First-principles data

compound  case  method  remark  ETS relative to the separated reactants [eV]  activation barrier from the adsorbed state [eV]
amorphous HfO₂ film surface with an areal OH density of 6.7/nm²  reaction Hf(NMe2)4 → HfC8H24N4(H)* (in which the surface's O-H bond parts, with what it took from the surface in brackets; Hf(NMe2)4 = tetrakis(dimethylamido)hafnium) at a full inhibitor layer of butyl(dimethylamino)dimethylsilane (bound by SiMe2(nBu)(NMe2) + H* → SiC6H15* + C2H7N; 2.5 per nm²), 1.19 nm² cell  optB88-vdW//r2SCAN+rVV10  not checked against measurements; one patch of a glass that a learned potential made  0.32  1.40